r²SCAN+rVV10 with HSE06 band edges predicts that Cu incorporated on the B sublattice in h-BN (atoms exchanged with reservoirs of the pure elements) (remark: not converged with the cell's size; not checked against measurements) has a defect formation energy at mid-gap of 7.56 eV and a stable charge state q at midgap EF of 0.00 e.
HSE06 hybrid DFT predicts that a Ta interstitial in α-AlF3 (R-3c, rhombohedral) (atoms exchanged with reservoirs of the pure elements) (remark: a lower state may be missing; a hybrid suits this metal reservoir poorly; not checked against measurements) has a defect formation energy at mid-gap of 5.97 eV, a stable charge state q at midgap EF of 2 e, a formation energy (charge +4, Fermi level at VBM) of -12.63 eV, a formation energy (charge +3, Fermi level at VBM) of -9.30 eV, a formation energy (charge +2, Fermi level at VBM) of -4.57 eV and a formation energy (charge +1, Fermi level at VBM) of 1.65 eV.
r²SCAN+rVV10 with HSE06 band edges predicts that As incorporated on the Sb sublattice in rhombohedral Sb2Te3 (R-3m, rhombohedral) (atoms exchanged with reservoirs of the pure elements) (remark: an unsure finite-size correction; not checked against measurements) has a defect formation energy at mid-gap of 0.45 eV and a stable charge state q at midgap EF of 0.00 e.
r²SCAN with HSE06 band edges predicts that As incorporated on the Cu sublattice in Cu2O (Pn-3m, cubic) (atoms exchanged with reservoirs of the pure elements) (remark: not checked against measurements) has a defect formation energy at mid-gap of 1.45 eV and a stable charge state q at midgap EF of 0.00 e.
HSE06 hybrid DFT predicts that C incorporated on the P sublattice in GaP (atoms exchanged with reservoirs of the pure elements) (remark: not checked against measurements) has a defect formation energy at mid-gap of 2.32 eV, a stable charge state q at midgap EF of -1 e and a formation energy (charge -1, Fermi level at VBM) of 3.45 eV.
r²SCAN with HSE06 band edges gives Ga on Y's site in YAl3N4 (Cm) (an ordered alloy, with the pure elements as reservoirs) (remark: not checked against measurements) a defect formation energy at mid-gap of 0.51 eV and a stable charge state q at midgap EF of 0.00 e.
r²SCAN with HSE06 band edges gives Cu incorporated on the Ti sublattice in rutile O2Ti (P4_2/mnm, tetragonal) (atoms exchanged with reservoirs of the pure elements) (remark: not checked against measurements) a defect formation energy at mid-gap of 8.36 eV and a stable charge state q at midgap EF of -2 e.
rev-vdW-DF2 with HSE06 band edges gives N incorporated on the O sublattice in alpha-OSn (P4/nmm, tetragonal) (atoms exchanged with reservoirs of the pure elements) (remark: an unsure finite-size correction; not checked against measurements) a defect formation energy at mid-gap of 3.28 eV and a stable charge state q at midgap EF of -1 e.
r²SCAN with HSE06 band edges predicts that Rh incorporated on the Ti sublattice in tetragonal BaO3Ti (P4mm, tetragonal) (atoms exchanged with reservoirs of the pure elements) (remark: the perfect host is probably unstable at 0 K; not checked against measurements) has a defect formation energy at mid-gap of 7.66 eV and a stable charge state q at midgap EF of -1 e.
r²SCAN with HSE06 band edges gives Ga on C's site in 3C-SiC (F-43m) (with the pure elements as reservoirs) (remark: not converged with the cell's size; not checked against measurements) a defect formation energy at mid-gap of 6.37 eV and a stable charge state q at midgap EF of 1 e.
HSE06 hybrid DFT predicts that Sb incorporated on the Se sublattice in α-As2Se3 (at the 4e position coordinated by 2 As atoms, mean bond length 2.45 Å, using elemental reservoirs) (remark: not checked against measurements) has a defect formation energy at mid-gap of 1.18 eV, a stable charge state q at midgap EF of 0.00 e, a formation energy (charge +3, Fermi level at VBM) of 0.50 eV, a formation energy (charge +1, Fermi level at VBM) of 0.62 eV, a formation energy (charge 0, Fermi level at VBM) of 1.18 eV and a formation energy (charge -1, Fermi level at VBM) of 2.25 eV.
HSE06 hybrid DFT gives a H interstitial in SeZn (atoms exchanged with reservoirs of the pure elements) (remark: not checked against measurements) a defect formation energy at mid-gap of 1.32 eV, a stable charge state q at midgap EF of 1 e, a formation energy (charge +1, Fermi level at VBM) of 0.11 eV and a formation energy (charge -1, Fermi level at VBM) of 3.55 eV.
rev-vdW-DF2 with HSE06 band edges gives Sr on Ga's site in β-Ga2O3 (C2/m) (on the 4i site with 6 O neighbours at a mean 2.00 Å, with the pure elements as reservoirs) (remark: not converged with the cell's size; not checked against measurements) a defect formation energy at mid-gap of 0.99 eV and a stable charge state q at midgap EF of -1 e.
HSE06 hybrid DFT gives Ga incorporated on the Mo sublattice in 2H-MoS2 (atoms exchanged with reservoirs of the pure elements) (remark: a hybrid suits this metal reservoir poorly; not checked against measurements) a defect formation energy at mid-gap of 4.59 eV, a stable charge state q at midgap EF of -1 e, a formation energy (charge 0, Fermi level at VBM) of 4.89 eV and a formation energy (charge -1, Fermi level at VBM) of 5.32 eV.
r²SCAN with HSE06 band edges gives B incorporated on the N sublattice in α-N4Si3 (substitutional 2a site bonded to 3 Si, mean bond length at the site 1.73 Å, atoms exchanged with the pure elemental phases) (remark: not checked against measurements) a defect formation energy at mid-gap of 4.10 eV and a stable charge state q at midgap EF of 0.00 e.
HSE06 hybrid DFT gives As incorporated on the Zr sublattice in polar orthorhombic O2Zr (atoms exchanged with reservoirs of the pure elements) (remark: a hybrid suits this metal reservoir poorly; not checked against measurements) a defect formation energy at mid-gap of 8.19 eV, a stable charge state q at midgap EF of -1 e, a formation energy (charge +1, Fermi level at VBM) of 5.87 eV and a formation energy (charge -1, Fermi level at VBM) of 10.96 eV.
r²SCAN+rVV10 with HSE06 band edges gives Sr incorporated on the W sublattice in 2H-Se2W (P6_3/mmc, hexagonal) (atoms exchanged with reservoirs of the pure elements) (remark: not converged with the cell's size; not checked against measurements) a defect formation energy at mid-gap of 2.24 eV and a stable charge state q at midgap EF of -1 e.
HSE06 hybrid DFT predicts that Cl on Te's site in 2H-MoTe2 (P63/mmc) (with the pure elements as reservoirs) (remark: a lower state may be missing; not checked against measurements) has a defect formation energy at mid-gap of 0.17 eV, a stable charge state q at midgap EF of 1 e, a formation energy (charge +1, Fermi level at VBM) of -0.43 eV and a formation energy (charge 0, Fermi level at VBM) of 0.41 eV.
rev-vdW-DF2 with HSE06 band edges gives a B interstitial in cubic CdS (F-43m, cubic) (atoms exchanged with reservoirs of the pure elements) (remark: a lower state may be missing; an unsure finite-size correction; not checked against measurements) a defect formation energy at mid-gap of 1.97 eV and a stable charge state q at midgap EF of 3 e.
rev-vdW-DF2 with HSE06 band edges gives Nb incorporated on the W sublattice in O3W (P2_1/c, monoclinic) (atoms exchanged with reservoirs of the pure elements) (remark: not checked against measurements) a defect formation energy at mid-gap of -0.20 eV and a stable charge state q at midgap EF of -1 e.
HSE06 hybrid DFT gives Ca incorporated on the In sublattice in InP (atoms exchanged with reservoirs of the pure elements) (remark: not checked against measurements) a defect formation energy at mid-gap of -0.13 eV, a stable charge state q at midgap EF of -1 e, a formation energy (charge 0, Fermi level at VBM) of 0.45 eV and a formation energy (charge -1, Fermi level at VBM) of 0.58 eV.
HSE06 hybrid DFT predicts that a H interstitial in ceria (CeO2) (atoms exchanged with reservoirs of the pure elements) (remark: not checked against measurements) has a defect formation energy at mid-gap of -0.40 eV, a stable charge state q at midgap EF of 1 e, a formation energy (charge +1, Fermi level at VBM) of -2.21 eV and a formation energy (charge 0, Fermi level at VBM) of 0.71 eV.
rev-vdW-DF2 with HSE06 band edges gives a F interstitial in AsGa (atoms exchanged with reservoirs of the pure elements) (remark: a lower state may be missing; not checked against measurements) a defect formation energy at mid-gap of -2.19 eV and a stable charge state q at midgap EF of -1 e.
HSE06 hybrid DFT gives a Pd interstitial in bixbyite In2O3 (Ia-3, cubic) (atoms exchanged with reservoirs of the pure elements) (remark: a lower state may be missing; a hybrid suits this metal reservoir poorly; not checked against measurements) a defect formation energy at mid-gap of 1.99 eV, a stable charge state q at midgap EF of 2 e, a formation energy (charge +4, Fermi level at VBM) of -2.04 eV, a formation energy (charge +3, Fermi level at VBM) of -1.47 eV, a formation energy (charge +2, Fermi level at VBM) of -0.61 eV and a formation energy (charge +1, Fermi level at VBM) of 1.17 eV.